Relaxed structures from a DFT study of W substituting for Si at the coincidence interface of C54 TiSi2(001) with two sheets of graphene

They can include metastable forms and reference structures, such as a clean host or a free molecule. Learned potentials proposed many of the starting structures, and made any amorphous part.

A slab (C48Si41Ti21W), relaxed in r2SCAN+rVV10 with the first 33 atoms held:
111
Lattice="7.103 4.1253 0 -7.1453 4.1253 0 0 0 32.85" pbc="T T F"
C 0.373 1.12 9.804
C -0.817 1.809 9.791
C 1.558 1.809 9.846
C -0.826 3.184 9.804
C 1.55 3.184 9.85
C 3.924 3.184 9.816
C -2.015 3.872 9.819
C 0.36 3.873 9.82
C 2.735 3.872 9.849
C 5.109 3.873 9.774
C -2.023 5.246 9.799
C 0.351 5.247 9.805
C 5.1 5.247 9.793
C -3.213 5.934 9.832
C -0.837 5.934 9.768
C -0.845 7.309 9.757
C 0.34 7.997 9.791
C -3.199 3.184 9.867
C -4.39 3.873 9.879
C -4.398 5.246 9.863
C 2.726 5.246 9.866
C 1.536 5.935 9.852
C 3.912 5.934 9.851
C 1.527 7.309 9.851
Ti 0.351 2.51 13.166
Si -1.908 3.836 13.214
Si 2.838 3.839 13.213
Si -4.543 5.298 13.215
Si 0.211 5.307 13.21
Si 4.976 5.291 13.208
Ti -2.051 6.631 13.166
Ti 2.7 6.632 13.16
Si 0.426 7.975 13.204
C 0.322 1.114 6.482
C -2.061 2.488 6.491
C 0.314 2.488 6.487
C 2.689 2.488 6.502
C -3.25 3.177 6.506
C -0.876 3.177 6.484
C 1.499 3.177 6.498
C 3.874 3.177 6.492
C -5.634 4.551 6.496
C -3.259 4.551 6.503
C -0.884 4.551 6.48
C 1.491 4.551 6.496
C 3.865 4.551 6.494
C 6.24 4.551 6.471
C -4.448 5.239 6.506
C -2.074 5.239 6.485
C 0.301 5.239 6.481
C 2.676 5.239 6.504
C 5.051 5.239 6.483
C -2.082 6.613 6.478
C 0.293 6.613 6.477
C 2.667 6.613 6.508
C -0.897 7.302 6.468
C 1.478 7.302 6.496
Si 1.556 1.842 15.325
Si -0.861 3.171 15.324
Si 3.89 3.173 15.323
Ti -3.225 4.569 15.277
Ti 1.524 4.571 15.275
Ti 6.275 4.571 15.284
Si -0.841 5.969 15.322
Si 3.911 5.966 15.317
Si 1.489 7.299 15.318
Si -3.258 3.186 17.447
Ti -5.6 4.568 17.447
Ti -0.85 4.571 17.444
Ti 3.896 4.572 17.445
Si -3.198 5.952 17.448
Si 1.555 5.952 17.446
Si -0.9 7.314 17.445
Si -0.796 1.825 17.451
Si 1.492 3.192 17.453
Si 0.326 1.111 19.574
Ti -2.022 2.511 19.565
Ti 2.721 2.508 19.569
Si -4.378 3.9 19.576
Si 0.373 3.909 19.573
Si 5.117 3.902 19.557
Si -2.076 5.227 19.567
Si 2.684 5.245 19.579
Ti 0.326 6.629 19.567
Ti 0.358 2.508 21.691
Si -6.733 3.888 21.711
Si -1.996 3.904 21.715
Si 2.733 3.903 21.698
Si -4.457 5.228 21.712
Si 0.278 5.247 21.726
Si 5.069 5.229 21.663
Ti -2.039 6.628 21.663
Ti 2.676 6.642 21.706
Si -3.151 1.882 23.755
Si 3.907 3.104 23.778
Ti 6.266 4.556 23.797
Si 1.578 1.874 23.851
Si -0.828 3.129 23.876
Ti -3.237 4.535 23.869
Ti 1.53 4.6 23.861
Si -0.886 5.952 23.852
Si 1.456 7.32 23.951
W 3.968 4.564 25.704
Si -3.094 2.966 25.968
Si 1.748 3.217 26
Ti -0.747 4.428 26.009
Ti -5.232 4.683 26.021
Si -2.874 6.161 26.01
Ti -0.463 7.245 26.024
Si -0.838 1.675 26.107
Si 1.75 5.898 26.261

A slab (C48Si41Ti21W), relaxed in r2SCAN+rVV10 with the first 33 atoms held:
111
Lattice="7.103 4.1253 0 -7.1453 4.1253 0 0 0 32.85" pbc="T T F"
C 0.373 1.12 9.804
C -0.817 1.809 9.791
C 1.558 1.809 9.846
C -0.826 3.184 9.804
C 1.55 3.184 9.85
C 3.924 3.184 9.816
C -2.015 3.872 9.819
C 0.36 3.873 9.82
C 2.735 3.872 9.849
C 5.109 3.873 9.774
C -2.023 5.246 9.799
C 0.351 5.247 9.805
C 5.1 5.247 9.793
C -3.213 5.934 9.832
C -0.837 5.934 9.768
C -0.845 7.309 9.757
C 0.34 7.997 9.791
C -3.199 3.184 9.867
C -4.39 3.873 9.879
C -4.398 5.246 9.863
C 2.726 5.246 9.866
C 1.536 5.935 9.852
C 3.912 5.934 9.851
C 1.527 7.309 9.851
Ti 0.351 2.51 13.166
Si -1.908 3.836 13.214
Si 2.838 3.839 13.213
Si -4.543 5.298 13.215
Si 0.211 5.307 13.21
Si 4.976 5.291 13.208
Ti -2.051 6.631 13.166
Ti 2.7 6.632 13.16
Si 0.426 7.975 13.204
C 0.333 1.067 6.485
C -2.051 2.441 6.489
C 0.324 2.441 6.489
C 2.699 2.441 6.504
C -3.24 3.13 6.505
C -0.866 3.13 6.483
C 1.509 3.13 6.501
C 3.884 3.129 6.491
C -5.623 4.503 6.5
C -3.248 4.503 6.503
C -0.874 4.503 6.48
C 1.501 4.503 6.5
C 3.876 4.503 6.492
C 6.25 4.503 6.471
C -4.438 5.192 6.508
C -2.063 5.192 6.484
C 0.311 5.192 6.485
C 2.686 5.192 6.506
C 5.061 5.192 6.481
C -2.072 6.566 6.476
C 0.303 6.566 6.481
C 2.678 6.566 6.51
C -0.887 7.255 6.468
C 1.488 7.255 6.5
Si 1.553 1.841 15.324
Si -0.862 3.168 15.322
Si 3.891 3.172 15.325
Ti -3.226 4.566 15.274
Ti 1.523 4.569 15.28
Ti 6.272 4.568 15.282
Si -0.841 5.969 15.324
Si 3.91 5.963 15.319
Si 1.488 7.298 15.315
Si -0.796 1.824 17.445
Si -3.254 3.187 17.45
Ti -5.596 4.565 17.444
Ti -0.848 4.567 17.441
Ti 3.897 4.571 17.448
Si -3.197 5.949 17.447
Si 1.554 5.953 17.45
Si 1.496 3.189 17.454
Si -0.91 7.317 17.452
Si 0.313 1.09 19.562
Ti -2.026 2.499 19.568
Ti 2.719 2.502 19.571
Si -4.383 3.893 19.581
Si 0.362 3.898 19.576
Si 5.121 3.924 19.579
Si -2.07 5.231 19.556
Si 2.67 5.25 19.578
Ti 0.318 6.622 19.559
Ti -2.06 6.642 21.642
Ti 0.354 2.482 21.671
Si -6.7 3.875 21.674
Si -2.045 3.905 21.674
Si 2.735 3.932 21.701
Si -4.461 5.225 21.715
Si 0.316 5.276 21.723
Ti 2.738 6.622 21.74
Si 4.98 5.277 21.831
Si -0.883 3.188 23.705
Ti -0.691 0.415 23.813
Si 1.601 1.918 23.843
Si 3.877 3.339 23.806
Si -0.958 5.949 23.802
Ti 1.429 4.591 23.901
Ti -3.221 4.723 23.888
Si -5.277 3.115 23.993
W -2.924 1.79 24.407
Si 0.434 6.378 25.71
Si 1.009 3.073 25.925
Ti -1.303 4.392 25.862
Ti 5.341 3.344 26.014
Si 3.046 4.446 26.042
Ti -5.909 4.668 26.002
Si -1.068 1.703 26.189
Si -3.746 3.373 26.193
Si -3.615 5.735 26.389

A slab (C48Si41Ti21W), relaxed in r2SCAN+rVV10 with the first 33 atoms held:
111
Lattice="7.103 4.1253 0 -7.1453 4.1253 0 0 0 32.85" pbc="T T F"
C 0.373 1.12 9.804
C -0.817 1.809 9.791
C 1.558 1.809 9.846
C -0.826 3.184 9.804
C 1.55 3.184 9.85
C 3.924 3.184 9.816
C -2.015 3.872 9.819
C 0.36 3.873 9.82
C 2.735 3.872 9.849
C 5.109 3.873 9.774
C -2.023 5.246 9.799
C 0.351 5.247 9.805
C 5.1 5.247 9.793
C -3.213 5.934 9.832
C -0.837 5.934 9.768
C -0.845 7.309 9.757
C 0.34 7.997 9.791
C -3.199 3.184 9.867
C -4.39 3.873 9.879
C -4.398 5.246 9.863
C 2.726 5.246 9.866
C 1.536 5.935 9.852
C 3.912 5.934 9.851
C 1.527 7.309 9.851
Ti 0.351 2.51 13.166
Si -1.908 3.836 13.214
Si 2.838 3.839 13.213
Si -4.543 5.298 13.215
Si 0.211 5.307 13.21
Si 4.976 5.291 13.208
Ti -2.051 6.631 13.166
Ti 2.7 6.632 13.16
Si 0.426 7.975 13.204
C -0.815 0.552 6.483
C -2.004 1.241 6.491
C 0.371 1.241 6.496
C -4.387 2.615 6.517
C -2.012 2.615 6.498
C 0.362 2.615 6.5
C 2.737 2.615 6.509
C -5.577 3.304 6.509
C -3.202 3.304 6.511
C -0.827 3.304 6.494
C 1.547 3.303 6.509
C 3.922 3.303 6.497
C -5.585 4.678 6.508
C -3.21 4.678 6.507
C -0.836 4.678 6.489
C 1.539 4.678 6.508
C 3.914 4.678 6.5
C -4.4 5.366 6.512
C -2.025 5.366 6.49
C 0.349 5.366 6.495
C 2.724 5.366 6.513
C -2.034 6.74 6.484
C 0.341 6.74 6.491
C -0.848 7.429 6.479
Si -3.191 1.843 15.315
Si 1.557 1.846 15.322
Si -0.858 3.174 15.323
Si 3.892 3.176 15.321
Ti -3.224 4.572 15.274
Ti 1.526 4.574 15.277
Ti 6.276 4.572 15.287
Si -0.841 5.969 15.322
Si 1.494 7.305 15.314
Si -3.257 3.189 17.442
Ti -5.597 4.576 17.439
Ti -0.849 4.573 17.442
Ti 3.904 4.572 17.438
Si -3.193 5.957 17.444
Si 1.555 5.961 17.446
Si -0.799 1.83 17.452
Si 1.499 3.194 17.45
Si -0.889 7.311 17.452
Si 2.679 5.236 19.548
Si 0.328 1.117 19.57
Ti -2.028 2.521 19.564
Ti 2.725 2.503 19.569
Si -4.367 3.922 19.559
Si 0.371 3.907 19.569
Si 5.127 3.897 19.555
Si -2.074 5.24 19.567
Ti 0.337 6.633 19.583
Ti 2.688 6.636 21.641
Ti 0.356 2.518 21.69
Si -6.758 3.908 21.709
Si -2.005 3.932 21.716
Si 2.754 3.906 21.696
Si -4.429 5.249 21.749
Si 0.302 5.231 21.726
Si 5.06 5.229 21.671
Ti -2.037 6.63 21.685
Si -3.098 2.028 23.677
Si 1.481 1.816 23.825
Si -5.537 3.222 23.779
Si -0.858 3.165 23.832
Si 3.944 3.191 23.81
Ti 1.569 4.552 23.864
Ti 6.251 4.594 23.871
Si -0.821 6 23.897
Ti -3.194 4.671 23.991
Si 3.901 4.898 25.636
W 2.491 2.847 25.81
Si 1.001 6.164 25.836
Si -0.151 2.045 25.95
Ti -5.462 4.458 25.971
Ti -0.83 4.451 25.981
Si -3.179 3.114 26.115
Ti -1.595 7.142 26.074
Si -3.153 5.328 26.846
